First-principles data

formula & system & theory & result \\
\hline
first transition state in the aqueous cleavage of the Si-N bond of Si(OSiH3)2(NH2)-NHSiH3 (a cluster model of silicon oxynitride) by HF & 3 further explicit waters, etchant at 1 mol/L, associative path; at this point: Si-F forms & B3LYP-D4/C-PCM & Si-N distance (bond to the leaving group) 1.687 Å; magnitude of the imaginary frequency 71 cm-1; Si-F distance (forming bond) 2.548 Å; angle between the forming bond and the bond to the leaving group 77 degrees \\
TS1 of Si-N scission by H$_{2}$SO$_{4}$(aq) (silicon nitride modeled as the cluster Si(NH$_{2}$)$_{3}$-NHSiH$_{3}$) & 3 further explicit waters, etchant at 1 mol/L, its parts already together, associative path; at this point: Si-O forms & B3LYP-D4/C-PCM & Si-N distance (bond to the leaving group) 1.677 Å; magnitude of the imaginary frequency 49 cm-1; Si-O distance (forming bond) 2.827 Å; angle between the forming bond and the bond to the leaving group 82 degrees \\
first transition state in the aqueous cleavage of the Si-N bond of Si(OSiH3)2(OH)-NHSiH3 (a cluster model of silicon oxynitride) by OH⁻ & 3 further explicit waters, etchant at 1 mol/L, associative path; at this point: Si-O forms and H transfer & B3LYP-D4/C-PCM & Si-N distance (bond to the leaving group) 1.707 Å; magnitude of the imaginary frequency 134 cm-1; Si-O distance (forming bond) 2.524 Å; angle between the forming bond and the bond to the leaving group 78 degrees \\
second transition state in the aqueous cleavage of the Si-N bond of Si(OH)3-NHSiF3 (a cluster model of silicon nitride) by water & 3 further explicit waters, in pure water, associative path; at this point: Si-N breaks and H transfer & B3LYP-D4/C-PCM & Si-N distance (bond to the leaving group) 1.977 Å; magnitude of the imaginary frequency 661 cm-1 \\